Simulation summary

According to PBEsol on HSE06 geometries, the point defect C_{O} in wurtzite zinc(II) oxide (charge 0, spin 1, about C1 symmetry, nucleus: Zn with 3 O at 1.96 to 1.98 Å and 1 C at 2.05 Å, 2.05 Å from the atom with the most spin) has a ⁶⁷Zn quadrupolar coupling constant C_Q of -9.82 MHz and a ∫(ρ↑ − ρ↓) dV over the atom's Voronoi cell of 0.101 electrons.